Simulation summary

YGaN2 [I41/amd, #141], on the lattice of YScN2 by GGA-PBE -> mean nearest-neighbor separation 2.237 Å, mean bond length between the Ga site and its 6 nearest neighbours 2.313 Å
Hf2ZrSnSe8, two-dimensional structure, +0.5% biaxial strain in its plane by GGA-PBEsol -> mean nearest-neighbor separation 2.671 Å, z_max − z_min of the atomic positions 3.159 Å, shortest center-to-vertex distance in the Zr coordination polyhedron 2.685 Å, largest Zr–ligand distance in the first coordination shell 2.689 Å
WReO6, two-dimensional structure, on the lattice of WMoO6 by GGA-PBEsol -> mean nearest-neighbor separation 1.812 Å, z_max − z_min of the atomic positions 6.299 Å, mean bond length between the Re site and its 5 nearest neighbours 1.870 Å
GeS, two-dimensional structure by GGA-PBEsol -> mean nearest-neighbor separation 2.352 Å, z_max − z_min of the atomic positions 2.376 Å, lattice parameter a 3.829 Å, mean bond length between the Ge site and its 5 nearest neighbours 2.637 Å
ordered CoGe0.5Si0.5 [P21, #4], +5.4% shear strain between [010] and [100] by GGA-PBE -> mean nearest-neighbor separation 2.325 Å, shortest center-to-vertex distance in the Co coordination polyhedron 2.286 Å, largest Co–ligand distance in the first coordination shell 2.882 Å
Ga2Al2PAs3 [Cm, #8], +2% uniaxial strain along [100], other dimensions held by GGA-PBEsol -> mean nearest-neighbor separation 2.425 Å, shortest center-to-vertex distance in the P coordination polyhedron 2.390 Å, largest P–ligand distance in the first coordination shell 2.405 Å
WMoN2 [P3m1], +1.5% biaxial strain in the (0001) plane, other dimensions held by GGA-PBE -> mean nearest-neighbor separation 2.176 Å, shortest center-to-vertex distance in the N coordination polyhedron 2.155 Å, largest N–ligand distance in the first coordination shell 2.264 Å
HfTi3O8 [P2/m], -1.5% biaxial strain in the (001) plane, other dimensions held by GGA-PBEsol -> mean nearest-neighbor separation 1.950 Å, shortest center-to-vertex distance in the Hf coordination polyhedron 2.022 Å, largest Hf–ligand distance in the first coordination shell 2.063 Å
GeIn2S2Te2 [I-4m2, #119], on the lattice of GeSc2S2Te2 by GGA-PBEsol -> mean nearest-neighbor separation 2.675 Å, mean bond length between the In site and its 6 nearest neighbours 2.811 Å
MnPtCo6 [P4/mmm, #123], on the lattice of MnFeCo6 by LDA -> mean nearest-neighbor separation 2.349 Å, mean bond length between the Pt site and its 12 nearest neighbours 2.444 Å
CdHgCl2Br2 [P21/m, #11], +1.6% uniaxial strain along [010], other dimensions held by PBE+D3(BJ) -> mean nearest-neighbor separation 2.698 Å, shortest center-to-vertex distance in the Cd coordination polyhedron 2.660 Å, largest Cd–ligand distance in the first coordination shell 2.807 Å
ordered Zr0.4Ti0.6N [I4/mmm, #139], +1.5% biaxial strain in the (001) plane, other dimensions held by GGA-PBEsol -> mean nearest-neighbor separation 2.140 Å, shortest center-to-vertex distance in the Zr coordination polyhedron 2.210 Å, largest Zr–ligand distance in the first coordination shell 2.225 Å
Sr2Hf2Pb2Bi [Cc, #9], +4.5% shear strain between [001] and [010] by GGA-PBE -> mean nearest-neighbor separation 3.055 Å, shortest center-to-vertex distance in the Bi coordination polyhedron 2.998 Å, largest Bi–ligand distance in the first coordination shell 3.428 Å
ordered Mg0.5Zn0.5Se [P3m1, #156], +2.25% uniaxial strain along [11-20], other dimensions held by GGA-PBE -> mean nearest-neighbor separation 2.525 Å, shortest center-to-vertex distance in the Zn coordination polyhedron 2.497 Å, largest Zn–ligand distance in the first coordination shell 2.553 Å
CdPbSSe [R3m], on the lattice of MgPbSSe by GGA-PBE -> mean nearest-neighbor separation 2.814 Å, mean bond length between the Cd site and its 6 nearest neighbours 2.783 Å
AgGaSeTe [R3m, #160], on the lattice of InGaSeTe by PBE+D3(BJ) -> mean nearest-neighbor separation 2.611 Å